DFT results

V_O + 2 H near the a-HfO$_2$/a-InGaZnO$_4$ interface, 2.4 Å into the a-InGaZnO$_4$ from interface 1 / HSE06 (remark: one site in one model; this method missed its lab check) / Fermi contact coupling of 115In at the atom carrying the most spin, charge state +1 8063.3 MHz